## AgSn2P3O12 (R-3c)
DFT-r2SCAN results
electrons per atom (filled shells, Ag 4d): 10
band centre from the valence band top (filled shells, Ag 4d): -0.79 eV
electrons per atom (filled shells, Sn 5s): 0.6
band centre from the valence band top (filled shells, Sn 5s): -9.46 eV
electrons per atom (filled shells, Sn 5p): 0.9
band centre from the valence band top (filled shells, Sn 5p): -6.78 eV

## Ga3Ag4Ba2Ge (P-4m2)
DFT-r2SCAN results
electrons per atom (filled shells, Ga 4p): 2.5
band centre from the Fermi level (filled shells, Ga 4p): -2.22 eV
electrons per atom (filled shells, Ge 4s): 1.7
band centre from the Fermi level (filled shells, Ge 4s): -8.07 eV
electrons per atom (filled shells, Ge 4p): 3.2
band centre from the Fermi level (filled shells, Ge 4p): -2.26 eV

## Ca3Pd3Ga8 (C2/m)
DFT-r2SCAN results
electrons per atom (filled shells, Pd 4d): 9.3
band centre from the Fermi level (filled shells, Pd 4d): -3.62 eV
electrons per atom (filled shells, Ga 4s): 1.2
band centre from the Fermi level (filled shells, Ga 4s): -6.51 eV
electrons per atom (filled shells, Ga 4p): 2.3
band centre from the Fermi level (filled shells, Ga 4p): -3.22 eV

## SnAl2MgO6 (R3)
DFT-r2SCAN results
electrons per atom (filled shells, O 2p): 5.2
band centre from the valence band top (filled shells, O 2p): -2.17 eV

## BaGaAsF (P4/nmm)
DFT-r2SCAN results
electrons per atom (filled shells, As 4s): 1.6
band centre from the Fermi level (filled shells, As 4s): -11.33 eV
electrons per atom (filled shells, As 4p): 3.8
band centre from the Fermi level (filled shells, As 4p): -3.66 eV
electrons per atom (filled shells, F 2p): 5.7
band centre from the Fermi level (filled shells, F 2p): -6.78 eV

## MoW3Te2Se6 (P-6m2)
r2SCAN+rVV10 results
electrons per atom (filled shells, Te 5p): 4.1
band centre from the valence band top (filled shells, Te 5p): -3.34 eV
electrons per atom (filled shells, Se 4p): 4.2
band centre from the valence band top (filled shells, Se 4p): -3.95 eV

## C11H11BrO2S (P-1)
r2SCAN+rVV10 results
electrons per atom (filled shells, C 2p): 2.9
band centre from the valence band top (filled shells, C 2p): -4.15 eV
electrons per atom (filled shells, H 1s): 0.7
band centre from the valence band top (filled shells, H 1s): -5.37 eV
electrons per atom (filled shells, O 2p): 4.8
band centre from the valence band top (filled shells, O 2p): -2.99 eV

## RuHoB4 (Pbam)
DFT-r2SCAN results
electrons per atom (filled shells, Ho 5d): 2.0
band centre from the Fermi level (filled shells, Ho 5d): -4.37 eV
electrons per atom (filled shells, Ru 4d): 7.0
band centre from the Fermi level (filled shells, Ru 4d): -3.37 eV
electrons per atom (filled shells, B 2p): 2.5
band centre from the Fermi level (filled shells, B 2p): -4.82 eV

## InTi4Sb (C2/m)
DFT-r2SCAN results
electrons per atom (filled shells, Sb 5s): 1.5
band centre from the Fermi level (filled shells, Sb 5s): -10.51 eV
electrons per atom (filled shells, Sb 5p): 3.7
band centre from the Fermi level (filled shells, Sb 5p): -3.99 eV

## K2MnInBr6 (P-1)
r2SCAN+U+rVV10 results
electrons per atom (filled shells, K 3p): 6.0
band centre from the valence band top (filled shells, K 3p): -13.49 eV
electrons per atom (filled shells, Mn 3d): 5.2
band centre from the valence band top (filled shells, Mn 3d): -4.42 eV
electrons per atom (filled shells, In 5s): 1.4
band centre from the valence band top (filled shells, In 5s): -3.93 eV

## AlAuY (P-6m2)
DFT-r2SCAN results
electrons per atom (filled shells, Y 4d): 2.1
band centre from the Fermi level (filled shells, Y 4d): -2.46 eV
electrons per atom (filled shells, Au 5d): 9.5
band centre from the Fermi level (filled shells, Au 5d): -5.19 eV
electrons per atom (filled shells, Al 3p): 2.5
band centre from the Fermi level (filled shells, Al 3p): -2.43 eV

## GaNiLa4 (C2/c)
DFT-r2SCAN results
electrons per atom (filled shells, La 5d): 2.3
band centre from the Fermi level (filled shells, La 5d): -1.35 eV
electrons per atom (filled shells, La 4f): 0.1
band centre from the Fermi level (filled shells, La 4f): -1.13 eV
electrons per atom (filled shells, Ni 3d): 8.8
band centre from the Fermi level (filled shells, Ni 3d): -2.16 eV

## BaRhAs (P213)
r2SCAN+rVV10 results
electrons per atom (filled shells, Ba 5p): 6.0
band centre from the Fermi level (filled shells, Ba 5p): -13.54 eV
electrons per atom (filled shells, Rh 4d): 8.6
band centre from the Fermi level (filled shells, Rh 4d): -2.25 eV
electrons per atom (filled shells, As 4s): 1.7
band centre from the Fermi level (filled shells, As 4s): -11.09 eV

## MgSc5P6 (C2/m)
DFT-r2SCAN results
electrons per atom (filled shells, Sc 3d): 1.8
electrons per atom (filled shells, P 3p): 4.2
band centre from the Fermi level (filled shells, P 3p): -2.00 eV

## UMgBa2O6 (Fm-3m)
DFT-r2SCAN results
electrons per atom (filled shells, O 2p): 4.9
band centre from the valence band top (filled shells, O 2p): -1.80 eV

## La2Rh2Ge (C2/c)
DFT-r2SCAN results
electrons per atom (filled shells, La 5d): 2.1
band centre from the Fermi level (filled shells, La 5d): -2.45 eV
electrons per atom (filled shells, La 4f): 0.2
band centre from the Fermi level (filled shells, La 4f): -1.91 eV
electrons per atom (filled shells, Rh 4d): 8.3
band centre from the Fermi level (filled shells, Rh 4d): -2.49 eV

## C12H17BO4S (P-1)
r2SCAN+rVV10 results
electrons per atom (filled shells, O 2p): 4.5
band centre from the valence band top (filled shells, O 2p): -4.62 eV
electrons per atom (filled shells, S 3p): 3.8
band centre from the valence band top (filled shells, S 3p): -3.42 eV

## FeWB2 (Amm2)
DFT-r2SCAN results
electrons per atom (filled shells, W 5d): 5.0
band centre from the Fermi level (filled shells, W 5d): -4.18 eV
electrons per atom (filled shells, Fe 3d): 6.7
band centre from the Fermi level (filled shells, Fe 3d): -3.24 eV
electrons per atom (filled shells, B 2p): 2.6
band centre from the Fermi level (filled shells, B 2p): -5.81 eV

## LaFeIrGe2 (I-4m2)
DFT-r2SCAN results
electrons per atom (filled shells, Ir 5d): 8.1
band centre from the Fermi level (filled shells, Ir 5d): -3.11 eV
electrons per atom (filled shells, Ge 4s): 1.4
band centre from the Fermi level (filled shells, Ge 4s): -9.42 eV
electrons per atom (filled shells, Ge 4p): 2.9
band centre from the Fermi level (filled shells, Ge 4p): -3.59 eV

## RhAgF6 (P-1)
DFT-r2SCAN results
electrons per atom (filled shells, Ag 4d): 9.4
band centre from the valence band top (filled shells, Ag 4d): -2.33 eV
electrons per atom (filled shells, Rh 4d): 6.6
band centre from the valence band top (filled shells, Rh 4d): -3.71 eV
electrons per atom (filled shells, F 2p): 5.5
band centre from the valence band top (filled shells, F 2p): -3.97 eV

## ZrTeO5 (C2/c)
DFT-r2SCAN results
electrons per atom (filled shells, Zr 4d): 1.7
band centre from the valence band top (filled shells, Zr 4d): -3.64 eV
electrons per atom (filled shells, Te 5s): 0.6
band centre from the valence band top (filled shells, Te 5s): -10.03 eV
electrons per atom (filled shells, Te 5p): 1.2
band centre from the valence band top (filled shells, Te 5p): -6.09 eV

## MnMoW2B4 (Pmm2)
DFT-r2SCAN results
electrons per atom (filled shells, B 2p): 2.6
band centre from the Fermi level (filled shells, B 2p): -5.73 eV

## Co5Fe (P-62m)
DFT-r2SCAN results
electrons per atom (filled shells, Fe 3d): 6.7
band centre from the Fermi level (filled shells, Fe 3d): -2.80 eV
electrons per atom (filled shells, Co 3d): 7.8
band centre from the Fermi level (filled shells, Co 3d): -2.63 eV

## Ti2ON2 (P1)
DFT-r2SCAN results
electrons per atom (filled shells, Ti 3d): 2.1
band centre from the valence band top (filled shells, Ti 3d): -3.26 eV
electrons per atom (filled shells, O 2p): 4.9
band centre from the valence band top (filled shells, O 2p): -4.00 eV
electrons per atom (filled shells, N 2p): 4.1
band centre from the valence band top (filled shells, N 2p): -2.53 eV